formula; space group; system; functional; remark; result
orthorhombic C2F4S2; Pbca; Ga atom occupying a C lattice site (GaC); r2SCAN+rVV10, against HSE06's band edges; relaxed again to a volume 10% smaller than its try's; "defect's acceptor level, above the valence-band top 2.35 eV; defect's deepest level, from the nearer band edge 2.20 eV; peak of the defect's emission 1.46 eV; defect's classical barrier to capture 0.71 eV"
AsGa; -; Na atom occupying a Ga lattice site (NaGa); r2SCAN, against HSE06's band edges; -; "defect's acceptor level, above the valence-band top 0.32 eV; defect's deepest level, from the nearer band edge 0.67 eV"
monoclinic Ag2CdGeSeTe3; Cm; interstitial F atom (F_i); a hydrogen-like model (on r2SCAN+rVV10's band mass); a hydrogen-like estimate; "defect's acceptor level, above the valence-band top 0.04 eV; defect's deepest level, from the nearer band edge 0.04 eV"
hexagonal TeZn; P6422; Sb atom occupying a Te lattice site (SbTe); a hydrogen-like model (on r2SCAN+rVV10's band mass); a hydrogen-like estimate; "defect's acceptor level, above the valence-band top 0.02 eV; defect's deepest level, from the nearer band edge 0.02 eV"
monoclinic Al2GaP3; Cc; Ge atom occupying a P lattice site (GeP); r2SCAN, against HSE06's band edges; -; "defect's acceptor level, above the valence-band top 0.70 eV; defect's deepest level, from the nearer band edge 0.70 eV"
rhombohedral As2SeTe2; R-3m; Ni atom occupying an As lattice site (NiAs); r2SCAN+rVV10, against HSE06's band edges; relaxed again to a volume 8% larger than its try's; "defect's acceptor level, above the valence-band top 0.15 eV; defect's deepest level, from the nearer band edge 0.15 eV"
monoclinic AgHg2InS4; Cm; Na atom occupying a Hg lattice site (NaHg); a hydrogen-like model (on r2SCAN+rVV10's band mass); a hydrogen-like estimate; "defect's acceptor level, above the valence-band top 0.02 eV; defect's deepest level, from the nearer band edge 0.02 eV"
MgSiAsP; I212121; interstitial O; r2SCAN, against HSE06's band edges; -; "defect's acceptor level, above the valence-band top 1.42 eV; defect's deepest level, from the nearer band edge 0.47 eV"
cubic BaO4Sr3; Pm-3m; Na atom occupying a Sr lattice site (NaSr); r2SCAN, against HSE06's band edges; -; "defect's acceptor level, above the valence-band top 0.53 eV; defect's deepest level, from the nearer band edge 0.53 eV"
cubic Al8As7Sb; F-43m; Mg atom occupying an Al lattice site (MgAl); r2SCAN, against HSE06's band edges; -; "defect's acceptor level, above the valence-band top 0.46 eV; defect's deepest level, from the nearer band edge 0.46 eV"
triclinic S3Sb16Se21; P-1; Na atom occupying a Sb lattice site (NaSb); r2SCAN+rVV10, against HSE06's band edges; -; "defect's acceptor level, above the valence-band top 0.38 eV; defect's deepest level, from the nearer band edge 0.38 eV; peak of the defect's emission 0.00 eV; defect's classical barrier to capture 0.01 eV"
orthorhombic CaO5Ti2; Pmmn; K atom occupying a Ca lattice site (KCa); r2SCAN, against HSE06's band edges; -; "defect's acceptor level, above the valence-band top 1.09 eV; defect's deepest level, from the nearer band edge 1.09 eV"
pure-silica zeolite A (O2Si); -; B atom occupying a Si lattice site (BSi); r2SCAN, against HSE06's band edges; -; "defect's acceptor level, above the valence-band top 3.51 eV; defect's deepest level, from the nearer band edge 3.51 eV; peak of the defect's emission 2.30 eV; defect's classical barrier to capture 0.84 eV"
galena (PbS); Fm-3m; interstitial F atom (F_i); a hydrogen-like model (on r2SCAN+rVV10's band mass); a hydrogen-like estimate; "defect's acceptor level, above the valence-band top 0.00 eV; defect's deepest level, from the nearer band edge 0.00 eV"
monoclinic CdCu2GeS2Se2; C2; Ag atom occupying a Cd lattice site (AgCd); a hydrogen-like model (on r2SCAN's band mass); a hydrogen-like estimate; "defect's acceptor level, above the valence-band top 0.05 eV; defect's deepest level, from the nearer band edge 0.05 eV"
Ag2SiSe3; Cmc21; P on Se's site; r2SCAN+rVV10, against HSE06's band edges; -; "defect's acceptor level, above the valence-band top 0.19 eV; defect's deepest level, from the nearer band edge 0.19 eV; peak of the defect's emission 1.18 eV; defect's classical barrier to capture 3.07 eV"